Task: estimate the PBE+D3(BJ) result for ZrSe2 [P-3m1].
Answer: lowest zone-centre optic mode frequency (negative when imaginary) 108.2 cm^-1